compound; system; theory; remark; segregation energy from a substitutional site in bulk W (negative if bound) (most stable site) [eV]
Ni at the Σ7 (321)[-111] symmetric tilt grain boundary in bcc W; one solute atom per 0.94 nm²; GGA-PBEsol; the same calculation in r2SCAN missed its lab check; -1.36